First-principles data

The reaction Ge-S + H2 → Ge-H + H-S of one molecule with one Ge-S bond in amorphous GeS₂ network (for one 2.14 Å Ge–S bond selected for low product energy, attacked Ge coordinated by 3 S, leaving S by 2 Ge, Ge–S–Ge angle 104°) was studied in transition-state theory on r2SCAN+rVV10 (remark: not checked against measurements; a learned potential made the glass; may be several orders of magnitude too high; the attacked bond doesn't fully break; no tunnelling or back reaction), where its log10 of the rate constant in s⁻¹ (once the molecule is beside the bond, 25 °C) equals -11.1 and its log10 of the rate per bond in s⁻¹ (in equilibrium with the gas at 1 bar, 25 °C) equals -12.7.
Within rev-vdW-DF2 + harmonic transition-state theory, H penetration into W(100) (H coverage 1.2 atoms/nm², from the most stable subsurface site up to 2.15 Å deep to the most stable site at 2.15–4.3 Å depth, tunneling neglected) (remark: this method missed its lab check) is found to have a log10 of the rate constant in s⁻¹ (200 °C) of 8.9, a log10 of the rate constant in s⁻¹ (300 °C) of 9.7 and a log10 of the rate constant in s⁻¹ (400 °C) of 10.2.
Within r2SCAN+rVV10 + harmonic transition-state theory on rescaled rev-vdW-DF2 geometries and vibrations, F penetration into Mo(111) (most weakly bound atom of a 9.7 atoms/nm² F adlayer (5 per cell), the rest remaining adsorbed, from its most stable subsurface site within 2.15 Å of the surface to its most stable site at a depth of 2.15–4.3 Å) (remark: not checked against measurements; metastable, as a structure with another adatom moved lies lower) is found to have a log10 of the rate constant in s⁻¹ (200 °C) of 8.6, a log10 of the rate constant in s⁻¹ (300 °C) of 9.4 and a log10 of the rate constant in s⁻¹ (400 °C) of 9.9.
Within BEEF-vdW + harmonic transition-state theory on rescaled rev-vdW-DF2 geometries and vibrations, inward diffusion of F into Si-terminated hexagonal MoSi₂(101̄1) (F overlayer of areal density 5.6 nm⁻² (4 atoms per cell), most weakly held atom penetrating from its optimal site on the surface to its optimal site no more than 2.15 Å beneath it, remainder left adsorbed) (remark: not checked against measurements; rough, as the saddle is mainly a motion of other atoms; the saddle leads to a state with another adatom moved) is found to have a log10 of the rate constant in s⁻¹ (200 °C) of -42.5, a log10 of the rate constant in s⁻¹ (300 °C) of -32.9 and a log10 of the rate constant in s⁻¹ (400 °C) of -26.2.
Within r2SCAN+rVV10 + harmonic transition-state theory on rescaled rev-vdW-DF2 geometries and vibrations, migration of the N atom deeper into ZrSi₂ at its Si-terminated (021) surface (axes c < a < b, the most weakly bound atom of an adsorbed layer of 4.9 N atoms/nm² (3 per cell), with the others left on the surface, from its most stable site up to 2.58 Å deep to that 2.58 to 5.16 Å deep) (remark: not checked against measurements; a lower route may have been missed) is found to have a log10 of the rate constant in s⁻¹ (200 °C) of -13.4, a log10 of the rate constant in s⁻¹ (300 °C) of -8.8 and a log10 of the rate constant in s⁻¹ (400 °C) of -5.5.
Within BEEF-vdW + harmonic transition-state theory on rescaled rev-vdW-DF2 geometries and vibrations, inward diffusive transport of fluorine at the stepped (211)-oriented Ir surface (F overlayer of areal density 5.5 nm⁻² (4 atoms per cell), most weakly held atom penetrating from its optimal site on the surface to its optimal site no more than 2.15 Å beneath it, remainder left adsorbed) (remark: not checked against measurements; the saddle leads to a state with a displaced host atom) is found to have a log10 of the rate constant in s⁻¹ (200 °C) of -37.9, a log10 of the rate constant in s⁻¹ (300 °C) of -29.2 and a log10 of the rate constant in s⁻¹ (400 °C) of -23.0.
the gas-phase reaction CH2CHNCCH2 → CH2CNH + C2H2 was studied in transition-state theory on CCSD(T)//PBE0-D3(BJ) with Lindemann falloff (remark: the same calculation in ωB97M-V missed its lab check on main-group rates), where its log10 of the rate constant in s⁻¹ (300 °C, in 100 Pa of N2) equals -18.0.
Within transition-state theory on r2SCAN+rVV10, the reaction Si-H + HCl → Si-Cl + H2 of one molecule with one Si-H bond in a-SiCN:H with 21 at.% H (modeled as Si₄₆N₃₂C₂₆H₂₈) (one bond (1.5 Å) selected as representative, nearest neighbors of the attacked Si: H 1.50 Å, C 1.82 Å, C 1.84 Å, C 1.88 Å, leaving H bonded to 1 Si) (remark: not checked against measurements; the glass is a bond-switching model; other bonds change too; this glass's gap and easiest reactions may be those of defects; may be several orders of magnitude too high; no tunnelling or back reaction) is found to have a log10 of the rate constant in s⁻¹ (once the molecule is beside the bond, 25 °C) of 4.6 and a log10 of the rate per bond in s⁻¹ (in equilibrium with the gas at 1 bar, 25 °C) of -15.9.
O diffusion into the Co/Si-terminated CoSi₂(110) surface (most weakly bound atom of a 9.9 atoms/nm² O adlayer (8 per cell), the rest remaining adsorbed, from its most stable subsurface site within 2.15 Å of the surface to its most stable site at a depth of 2.15–4.3 Å) was studied in BEEF-vdW + harmonic transition-state theory on rescaled rev-vdW-DF2 geometries and vibrations (remark: not checked against measurements; metastable, as a structure with a displaced host atom lies lower), where its log10 of the rate constant in s⁻¹ (200 °C) equals -9.8, its log10 of the rate constant in s⁻¹ (300 °C) equals -5.8 and its log10 of the rate constant in s⁻¹ (400 °C) equals -3.0.
Within BEEF-vdW + harmonic transition-state theory on rescaled rev-vdW-DF2 geometries and vibrations, outward diffusion of carbon at the Al-terminated γ-TiAl(110) surface (indices of the four-atom cell, 1.5 C atoms/nm², from its most stable site up to 2.15 Å deep to that on the surface) (remark: not checked against measurements) is found to have a log10 of the rate constant in s⁻¹ (200 °C) of -10.0, a log10 of the rate constant in s⁻¹ (300 °C) of -6.0 and a log10 of the rate constant in s⁻¹ (400 °C) of -3.1.
Within transition-state theory on r2SCAN+rVV10, the reaction La-O + H2 → La-H + H-O of one molecule with one La-O bond in amorphous La₂O₃ network (one representative scissile bond (2.31 Å), attacked La centre bound to 5 O, leaving-group O bound to 4 La at 98°, 103° and 124° to the scissile bond) (remark: not checked against measurements; a learned potential made the glass; other bonds change too; the search is unsure in glasses with a metal; the attacked bond doesn't fully break; no tunnelling or back reaction) is found to have a log10 of the rate constant in s⁻¹ (once the molecule is beside the bond, 400 °C) of 11.5, a log10 of the rate per bond in s⁻¹ (in equilibrium with the gas at 1 bar, 400 °C) of 0.1, a log10 of the rate constant in s⁻¹ (once the molecule is beside the bond, 900 °C) of 11.9 and a log10 of the rate per bond in s⁻¹ (in equilibrium with the gas at 1 bar, 900 °C) of 2.8.
outward diffusion of O at the Al/Ir-terminated IrAl(110) surface (the most weakly bound atom of an adsorbed layer of 5.9 O atoms/nm² (3 per cell), with the others left on the surface, from its most stable site 2.15 to 4.3 Å deep to that up to 2.15 Å deep) was studied in RPBE + harmonic transition-state theory on rescaled rev-vdW-DF2 geometries and vibrations (remark: not checked against measurements; a whole plane shifted sideways, so it may depend on the slab's size; the saddle leads to a state with another adatom moved), where its log10 of the rate constant in s⁻¹ (200 °C) equals 6.3, its log10 of the rate constant in s⁻¹ (300 °C) equals 7.5 and its log10 of the rate constant in s⁻¹ (400 °C) equals 8.3.
Within transition-state theory on r2SCAN+rVV10, the reaction Si-O + H2S → Si-SH + H-O of one molecule with one Si-O bond in amorphous SiO2 with one OH group to six Si (modelled as Si36O75H6) (at one 1.61 Å bond picked as typical, with the attacked Si bonded to 4 O, and the leaving O to 2 Si at an angle of 150° to the bond) (remark: not checked against measurements; the glass is a bond-switching model; may be several orders of magnitude too high; no tunnelling or back reaction) is found to have a log10 of the rate constant in s⁻¹ (once the molecule is beside the bond, 25 °C) of -34.5 and a log10 of the rate per bond in s⁻¹ (in equilibrium with the gas at 1 bar, 25 °C) of -34.6.
inward diffusion of B at the Cu(100) surface (1.7 B atoms/nm², from its most stable site on the surface to that up to 2.15 Å deep) was studied in rev-vdW-DF2 + harmonic transition-state theory (remark: not checked against measurements), where its log10 of the rate constant in s⁻¹ (200 °C) equals 7.5, its log10 of the rate constant in s⁻¹ (300 °C) equals 8.5 and its log10 of the rate constant in s⁻¹ (400 °C) equals 9.1.
The reaction Al-O + H2 → Al-H + H-O of one molecule with one Al-O bond in amorphous Al₂SiO₅ network (breaking one 1.92 Å bond, chosen for its low saddle-point energy, between an attacked Al with 5 O ligands and a leaving O linking 3 Al at 124° and 127° to the bond) was studied in transition-state theory on r2SCAN+rVV10 (remark: not checked against measurements; a learned potential made the glass; may be several orders of magnitude too high; the search is unsure in glasses with a metal; no tunnelling or back reaction), where its log10 of the rate constant in s⁻¹ (once the molecule is beside the bond, 25 °C) equals -2.7 and its log10 of the rate per bond in s⁻¹ (in equilibrium with the gas at 1 bar, 25 °C) equals -5.9.
Within RPBE + harmonic transition-state theory on rescaled rev-vdW-DF2 geometries and vibrations, N diffusion into the Ni/Si-terminated NiSi(010) surface (lattice parameters ordered b < a < c, most weakly bound atom from the N adlayer of 5.2 atoms nm⁻² (3 per cell), remaining adatoms untouched on the surface, moving from its lowest-energy surface site down to its lowest-energy site at 0–2.15 Å depth) (remark: not checked against measurements) is found to have a log10 of the rate constant in s⁻¹ (200 °C) of -12.3, a log10 of the rate constant in s⁻¹ (300 °C) of -7.8 and a log10 of the rate constant in s⁻¹ (400 °C) of -4.7.